## methylated amorphous SiO2 as a model for SiOCH, with 2.8 Si–CH3 nm⁻² and 1.4 OH nm⁻², acetylacetone (enol) adsorbed, 1.45 nm² cell, gas at 10 Pa
transition-state theory on ωB97M-V//r²SCAN+rVV10 results
remark: not checked against measurements; one patch of a glass that a learned potential made; the slab may have a lower form
log10(equilibrium coverage) of the molecularly adsorbed species at 250 °C, as a fraction of sites and with reactions neglected: -5.9